- Ni2CuB [No. 12]: r2SCAN meta-GGA mean Bader basin volume (Ni) 10.0 Å³, mean Bader basin volume (Cu) 11.4 Å³, mean Bader basin volume (B) 6.6 Å³
- Pd3PtB [No. 71]: r2SCAN meta-GGA bulk modulus 190 GPa
- KCuMnSe3 [No. 11]: r2SCAN meta-GGA mean Bader basin volume (K) 21.5 Å³, mean Bader basin volume (Cu) 13.1 Å³, mean Bader basin volume (Mn) 10.8 Å³, mean Bader basin volume (Se) 31.3 Å³
- NiCo3O8 [No. 166]: r2SCAN+U+rVV10 electron mass (in the ab plane) 3.1 m_e
- Na3PuV2S6 [No. 12]: r2SCAN meta-GGA mean Bader basin volume (Na) 9.0 Å³, mean Bader basin volume (Pu) 18.7 Å³, mean Bader basin volume (V) 10.4 Å³, mean Bader basin volume (S) 28.2 Å³
- MgNiO2 [No. 141]: r2SCAN+U distance to the next valence band of its spin 0.00 eV
- Y4PtInGe4 [C2/m]: r2SCAN meta-GGA magnetisation 0.023 T, spin polarisation at Fermi level 3 %
- C15H14N2O3 [C2/c]: r2SCAN+rVV10 hole mass (along b) 2.9 m_e
- In5Bi2Te [Cm]: r2SCAN+rVV10 reflectance (450 nm) 72 %, reflectance (550 nm) 73 %, reflectance (633 nm) 71 %, reflectance (650 nm) 71 %
- Er4Rh7Sb6 [Im-3m]: r2SCAN meta-GGA states at the Fermi level per eV per atom of its element (Er 5d) 0.37, states at the Fermi level per eV per atom of its element (Rh 4d) 0.61, states at the Fermi level per eV per atom of its element (Sb 5s) 0.051, states at the Fermi level per eV per atom of its element (Sb 5p) 0.25
- LiCa2InGe2 [Pnma]: r2SCAN meta-GGA gap slope with pressure -10.1 meV/GPa, calculated gap slope with log volume 0.49 eV, calculated least direct gap slope with log volume 0.49 eV, hydrostatic bulk modulus 48.2 GPa
- C16H14O4 [No. 9]: r2SCAN+rVV10 mean Bader basin volume (C) 9.7 Å³, mean Bader basin volume (H) 6.1 Å³, mean Bader basin volume (O) 15.9 Å³
- Li5CuO2S [No. 123]: r2SCAN shifted to the HSE06 gap refractive index at 589 nm (across c) 1.96, refractive index at 589 nm (along c) 1.92
- LiBeB14 [Imma]: r2SCAN meta-GGA unscreened plasma energy of free electrons 2.33 eV, least unscreened plasma energy over polarisations 1.85 eV, sunlight absorbed by an opaque piece 69 %, daylight through a 10 nm film 81 %, width of hyperbolic range 0.00 eV, mean interband ε2 from 800 to 2500 nm 11
- Rh4B3 [R-3m]: r2SCAN meta-GGA mean Bader basin volume (Rh) 14.2 Å³, mean Bader basin volume (B) 6.5 Å³
- Zr2Pd2In [No. 127]: r2SCAN meta-GGA states at the Fermi level 0.54 per eV per atom
- K2(OH)Cl [P21/m]: r2SCAN shifted to the HSE06 gap onset of direct absorption at 1 per μm 5.63 eV, calculated onset above band gap 0.14 eV, onset of direct absorption at 10 per μm 7.30 eV, direct absorption at 589 nm 0.00 per μm, efficiency of an ideal solar cell 0.5 μm thick by direct absorption 0.0 %
- HfAgSi [No. 187]: r2SCAN meta-GGA states at the Fermi level per eV per atom of its element (Hf 5d) 0.98, states at the Fermi level per eV per atom of its element (Ag 4d) 0.12, states at the Fermi level per eV per atom of its element (Si 3p) 0.18
- BaLaS2 [No. 194]: r2SCAN+rVV10 interband ε2 (0.5 eV) 16, interband ε2 (0.75 eV) 7.1, interband ε2 (1 eV) 3.0, interband ε2 (1.25 eV) 2.8, interband ε2 (1.5 eV) 2.5, interband ε2 (2 eV) 1.8
- CsYAs2S7 [No. 5]: r2SCAN+rVV10 electrons per atom (filled shells, Cs 5p) 6.0, band centre from the valence band top (filled shells, Cs 5p) -7.11 eV, electrons per atom (filled shells, Y 4d) 1.7, electrons per atom (filled shells, As 4s) 1.4, band centre from the valence band top (filled shells, As 4s) -12.72 eV, electrons per atom (filled shells, As 4p) 2.7
- AuP2 [C2/c]: r2SCAN meta-GGA states at the Fermi level 0.39 per eV per atom
- CaY4Cu5 [No. 123]: r2SCAN meta-GGA states at the Fermi level 0.58 per eV per atom
- CuPdTeO6 [No. 15]: r2SCAN+U largest spin moment within a sphere 0.76 μB, best other order less best altermagnet -0.5 meV per magnetic atom
- Ti4Zn3In [No. 123]: r2SCAN meta-GGA quadrupole coupling size (In) 248 MHz, highest NQR line (In) 41.4 MHz